{"formula": "(110) Ti₂WCu surface", "sg": "P4/mmm", "case": "8.9 Å film", "xc": "HSE", "calculated band gap [eV]": 0.0}
{"formula": "(100) Ni₂HfGe₂ surface", "sg": "I4/mmm", "case": "5.7 Å film", "xc": "HSE", "calculated band gap [eV]": 0.0}
{"formula": "Mg₂Sn₂GeO₈", "sg": "C2/m", "xc": "r²SCAN", "calculated band gap [eV]": 2.9}
{"formula": "Y5PtAu4", "sg": "P4/mmm", "case": "(101) surface, 3.5 Å film", "xc": "HSE12s", "calculated band gap [eV]": 0.0}
{"formula": "Ta₄Cr₃", "sg": "P6/mmm", "xc": "LDA", "calculated band gap [eV]": 0.0}
{"formula": "Ta4Rh5In", "sg": "P4/mmm", "case": "(110) surface, 4.1 Å film", "xc": "HSE", "calculated band gap [eV]": 0.0}
{"formula": "MgI₂", "sg": "P3m1", "xc": "PBEsol+D3(BJ)", "calculated band gap [eV]": 3.7}
{"formula": "(110) ZrNbO₄ surface", "sg": "I4₁md", "case": "4.8 Å film", "xc": "HSE", "remark": "doubtful", "calculated band gap [eV]": 1.3}
{"formula": "(010) NaBi₂NbO₆ surface", "sg": "P2₁/c", "case": "9.1 Å film", "xc": "GGA-PBEsol", "calculated band gap [eV]": 2.3}
{"formula": "Hf₂VSnSe₈", "sg": "P2/m", "case": "two-dimensional (2D) nanosheet, 2 layers", "xc": "GAM", "remark": "not the ground state; doubtful: the cells may differ in a second way, such as a distortion that only some of them made, so their differences needn't come from the stated change", "calculated band gap [eV]": 0.0}
{"formula": "Cs₄AgAuBi₂", "sg": "C2/m", "xc": "PBE0", "calculated band gap [eV]": 1.9}
{"formula": "TaV₅W₆", "case": "(001)-oriented slab, about 13 Å thick ({110} on the underlying cubic axes), with Nb for the outermost V", "xc": "HSE", "calculated band gap [eV]": 0.0}
{"formula": "(112̄0) VTlF₂ surface", "sg": "R3̄m", "case": "4.9 Å film", "xc": "HSE", "calculated band gap [eV]": 0.0}
{"formula": "NbSe", "sg": "P6̄m2", "xc": "rVV10", "calculated band gap [eV]": 0.0}
{"formula": "Ni3Ga2Al", "sg": "P-3m1", "case": "(11-20) surface, 8.1 Å film", "xc": "HSEsol", "calculated band gap [eV]": 0.0}
{"formula": "BiSbOS2", "sg": "Cmc21", "xc": "evGW0@PBEsol", "calculated band gap [eV]": 1.5}
{"formula": "SrGe₂As₂", "sg": "R3̄m", "case": "two-dimensional (2D) nanosheet, 2 layers", "xc": "HSEsol", "calculated band gap [eV]": 0.4}
{"formula": "Bi₃SbTe₆", "sg": "P2₁/m", "xc": "HSE", "calculated band gap [eV]": 0.9}
{"formula": "InPbClI₂", "sg": "Cmcm", "case": "two-dimensional (2D) nanosheet, 2 layers", "xc": "HSE", "calculated band gap [eV]": 2.9}
{"formula": "Fe2Co2Al7", "sg": "C2/m", "xc": "PBEsol+DMFT", "calculated band gap [eV]": 0.0}
{"formula": "InAl₃Sb₂As₂", "sg": "P1", "xc": "r²SCANh", "calculated band gap [eV]": 1.3}
{"formula": "(001) Pt₇Ag₅ surface", "sg": "C2/m", "case": "20.6 Å film", "xc": "HSE", "calculated band gap [eV]": 0.0}
{"formula": "(112̄0) Sc₄Au₃In surface", "sg": "R3̄m", "case": "4.8 Å film", "xc": "HSE", "calculated band gap [eV]": 0.0}
{"formula": "(001) Cd₂CuP₂O₈ surface", "sg": "P1̄", "case": "13.0 Å film", "xc": "PBEsol+DMFT", "calculated band gap [eV]": 4.0}
{"formula": "(101) Sr₂PdIn₂Sn₄ surface", "sg": "I4/mmm", "case": "22.7 Å film", "xc": "GGA-PBEsol", "calculated band gap [eV]": 0.0}
{"formula": "KAuCl4", "sg": "P21/c", "case": "(001) surface, 6.0 Å film", "xc": "HSE", "calculated band gap [eV]": 3.1}
{"formula": "Ti₃MoPt", "sg": "Cmcm", "xc": "TM", "calculated band gap [eV]": 0.0}
{"formula": "MgCoO3", "sg": "R-3", "case": "(0001) surface, 9.0 Å film", "xc": "HSE", "calculated band gap [eV]": 2.4}
{"formula": "(010) Cs₂SrZn₂Se₄ surface", "sg": "C2/m", "case": "8.4 Å film", "xc": "r²SCAN", "calculated band gap [eV]": 1.9}
{"formula": "(112̄0) HfCuZn surface", "sg": "P6̄m2", "case": "6.4 Å film", "xc": "r²SCAN+SOC", "calculated band gap [eV]": 0.0}
{"formula": "W₆SeS₃", "sg": "Amm2", "xc": "HISS", "calculated band gap [eV]": 0.0}
{"formula": "CaMg₃Zn", "sg": "P2₁/m", "xc": "GGA-PBEsol", "calculated band gap [eV]": 0.0}